Simulation summary

crystal  symmetry  method  remark  energy of mixing from WMo2SSe5 and WMo2STe5 in the Cm structure [meV/atom]
WMo2STe3Se2  Cm  hybrid DFT (HSE06)  doubtful: it includes the strain energy of another functional's geometry  3.683